First-principles data

[LAK + defect scattering theory] Cu2Al3 (P-3m1), rearranged defect that replaces one Cu with Cl (remark: not checked against measurements; less reliable, as a host atom has left its site): Tr(Δρ_0)/(3c) (c → 0) = 33.8 μΩ cm per at.%